Within GGA-PBEsol, Y at the Zr position (Y_Zr) in cubic ZrV₂O₇ (Pa3̄) (1-in-4 replacement) is found to have a substitution energy E_sub of 2.28 eV.
Cd at the Li position (CdLi) in LiMgH₃ (R3̄) (1-in-8 replacement) was studied in r²SCAN, where its substitution energy E_sub equals 3.30 eV.